Computed values

r²SCAN gives tetragonal C1 Mo1 N1 Zr2 (space group P4/nmm, no. 129) a net moment of 0.00 μB per atom. r²SCAN gives the (111) surface of FeIrAl2 (space group Fm-3m) a surface energy of 1.91 J/m².